{"compound": "RbSr₃Ge₂Ta₂O₁₂", "space_group": "Pn3̄m", "method": "DFT (r2SCAN)", "mean atomic volume [Å3/atom]": 12}
{"compound": "Li4Mg24Zn8Hf3O40", "space_group": "P1", "method": "hybrid DFT (HSE06)", "calculated smallest direct gap [eV]": 5.50, "calculated band gap including spin-orbit coupling [eV]": 5.39}